DFT results

## rhombohedral Ca3GeN3 [R-3, No. 148]
AFQMC on cohesion (against r²SCAN) results
AFQMC correction to the cohesive energy: -0.13 eV/atom

## BaAl2O(BO3)2 [R32]
AFQMC on cohesion (against r²SCAN) results
AFQMC correction to the cohesive energy: -0.06 eV/atom

## tetragonal Ba2SeO5 [I4mm, No. 107]
AFQMC on cohesion (against r²SCAN) results
AFQMC correction to the cohesive energy: -0.02 eV/atom

## monoclinic BaP3 [C2/m, No. 12]
AFQMC on cohesion (against r²SCAN) results
AFQMC correction to the cohesive energy: 0.02 eV/atom

## CdBeSi2N4 [I-4]
AFQMC on cohesion (against r²SCAN) results
AFQMC correction to the cohesive energy: 0.05 eV/atom

## K2PtCl6-type rubidium hexachlorotellurate
AFQMC on cohesion (against r²SCAN+rVV10) results
AFQMC correction to the cohesive energy: -0.10 eV/atom

## calcite-type aluminum orthoborate
AFQMC on cohesion (against r²SCAN) results
AFQMC correction to the cohesive energy: -0.02 eV/atom

## orthorhombic SrSiN2 [Cmce, No. 64]
AFQMC on cohesion (against r²SCAN) results
AFQMC correction to the cohesive energy: 0.00 eV/atom

## Ba2PCl [R-3m]
AFQMC on cohesion (against r²SCAN) results
AFQMC correction to the cohesive energy: -0.07 eV/atom

## rhombohedral ZnMgTeSe [R3m, No. 160]
AFQMC on cohesion (against r²SCAN+rVV10) results
AFQMC correction to the cohesive energy: -0.13 eV/atom

## LiCaMgSiN3 [C2/m]
AFQMC on cohesion (against r²SCAN) results
AFQMC correction to the cohesive energy: -0.03 eV/atom

## orthorhombic Al2Te2Se [Imm2, No. 44]
AFQMC on cohesion (against r²SCAN) results
AFQMC correction to the cohesive energy: 0.09 eV/atom